Calculated properties

Formula	Space group	Functional	Result
F6 Hg2 Na1 Ta1	Fm-3m	r2SCAN	heat of formation -2.65 eV atom⁻¹
anti-Ruddlesden-Popper Ca₄Sb₂O	-	perturbation theory for the dielectric response (r²SCAN)	ε∞ (polaron model input) 7.71